| Compound | Space group | Case | Theory | Remark | Result |
|---|---|---|---|---|---|
| CsTmZnSe3 | Cmcm | Ni on Zn's site | r²SCAN+rVV10 with HSE06 band edges | - | unpaired electrons (charge +1) 3; unpaired electrons (charge 0) 2; unpaired electrons (charge -1) 1; unpaired electrons (charge -2) 0.00 |
| ZnGaON | Pca21 | Ni on Zn's site | r²SCAN with HSE06 band edges | further charges may be stable | unpaired electrons (charge +1) 3; unpaired electrons (charge 0) 2 |
| Zn₃Al₅ | P4/mmm | (1 0 4) face, Zn₃Al₅-terminated, with Zn₃Al₅ beneath | r²SCAN | - | surface energy 0.78 J/m2 |
| Ru₄Al₃B₂ | P4/mmm | (1 1 0) face, B-terminated, with RuAl₂ beneath | r²SCAN | - | tensile surface stress averaged over directions 3.8 N/m |
| Ba₂HfSe₂S₂ | I4/mmm | Va_{Hf} defect, Δμ at the growth limit of lowest defect ΔH_f | r²SCAN+rVV10 with HSE06 band edges | further charges may be stable | formation energy with Fermi level at valence band top (charge +2) 0.76 eV; formation energy with Fermi level at valence band top (charge 0) 2.29 eV; formation energy with Fermi level at valence band top (charge -1) 4.02 eV; formation energy with Fermi level at valence band top (charge -2) 4.89 eV; formation energy with Fermi level at valence band top (charge -3) 6.02 eV; formation energy with Fermi level at valence band top (charge -4) 7.21 eV |
| Pd₃PtTe₈ | C2/m | - | r²SCAN+rVV10 | - | calculated band gap with spin-orbit coupling 0.00 eV |
| Sr₂Ca(BO₃)₂ | C2/m | (2 0 1̄) face, O-terminated, with B beneath | r²SCAN | - | filled surface states above valence top 0.27 eV; tensile surface stress averaged over directions -0.8 N/m |
| alpha-quartz SiO2 | P3221 | Al on Si's site next to interstitial F | HSE06 | Al_Si–F_i can rearrange into a lower defect | transition level above valence band (-1/-2) 3.54 eV; transition level below conduction band (-1/-2) 4.24 eV |